r2SCAN+rVV10 gives Rh4In3Bi (space group Im-3m) a net spin moment of 0.13 μB per atom. DFT-r2SCAN gives LiMg₄RhF₁₂ (100) (space group #109) a ΔE_ads(CO) with the XC functional of this run of -2.71 eV and a CO bond distance in the adsorbed state of 1.128 angstrom. DFT-r2SCAN predicts that ZnGa2SnN4 (space group Pc) has a volume per atom of 12.4 A^3/atom. DFT-r2SCAN predicts that Zr2MnFeSi2 (space group Pmc21) has a ρ_calc of 6.15 g/cm3, an E_hull (compound itself excluded from the hull) of 12 meV/atom, an E_coh per atom of 5.49 eV per atom and a N(EF) of 0.50 per eV per atom.